At the PBEsol on HSE06 geometries level, an O vacancy (charge 0; 0.1 Å into the amorphous In3GaZn2O8 from the interface; nearest its centre are In at 1.6 Å, Ga at 1.8 Å and Al at 2.1 Å) in a stack of a-Al2O3 on a-In3GaZn2O8 (remark: atoms' shifts narrowly missed their lab check; one small model of the interface; not converged with the cell's size) shows an initial-state Ga 2p binding-energy shift caused by the defect (one atom 3.4 Å from the defect's centre) of 0.05 eV, an initial-state In 3d binding-energy shift caused by the defect (one atom 3.5 Å from the defect's centre) of -0.02 eV, an initial-state O 1s binding-energy shift caused by the defect (one atom 3.6 Å from the defect's centre, the lower in value of 2 sorts there) of -0.09 eV, an initial-state O 1s binding-energy shift caused by the defect (one atom 3.6 Å from the defect's centre, the higher in value of 2 sorts there) of 0.00 eV and an initial-state Al 2p binding-energy shift caused by the defect (one atom 3.7 Å from the defect's centre) of 0.04 eV.